DFT results

At the r²SCAN+rVV10 level, WMo2Se6 [P-6m2] shows an a-axis length of 3.307 Å, a cell parameter along the c axis of 20.29 Å, a crystallographic density Dx of 7.344 g/cm^3 and a mean nearest-neighbour distance of 2.531 Å.